Simulation summary

Sc<sub>5</sub>SbSe<sub>5</sub> (C2/m, #12), (100)-oriented surface, t<sub>film</sub> = 11.5 Å by hybrid DFT (HSE06) => DOS near E<sub>F</sub> (about ±0.2 eV) 0.371 states/eV per atom
W<sub>3</sub>MoSi<sub>8</sub> (P4/mmm, #123), Ti incorporated on the Mo sublattice, substitution level 1/4 by BEEF-vdW => DOS near E<sub>F</sub> (about ±0.4 eV) 0.180 states/eV per atom
MnRuNiAl (F-43m, #216) by MACE-MPA-0 (machine-learned potential) => G<sub>VRH</sub> 73.00 GPa, modulus of elasticity (Hill average) 193.3 GPa, elastic tensor component C<sub>11</sub> 229.6 GPa, elastic tensor component C<sub>12</sub> 160.0 GPa, elastic tensor component C<sub>44</sub> 119.3 GPa, polycrystalline Poisson's ratio ν (Hill average) 0.324
CeRuSiH (P4/nmm), neutral H vacancy, 32-atom cell, from the pure elements by DFT (PBEsol) => formation enthalpy 0.9 eV